{"formula": "MgCdPb2O4", "sg": "Pm", "case": "+1.8% [001]/[010] shear strain", "xc": "HSE06@PBE", "calculated minimum direct energy gap [eV]": 3.114}